Calculated properties

Q: What does r²SCAN+rVV10 give for a surface Ta atom (bonded to H and 10 Ta; 0.1 Å above the adsorbate-free surface's top heavy atom) beside reacted AlMe2Cl (split into C2H5Al (on Ta), H (on Ta) and Cl (on Ta)) on adsorbate-free Ta (110) facet (coverage 0.81 per nm²) (remark: other products may be lower)?
A: The interatomic distance between bonded Ta and H atoms is 2.05 Å, the min. Ta-Ta bond distance is 2.76 Å and the maximum bond distance r_max(Ta–Ta) is 3.35 Å.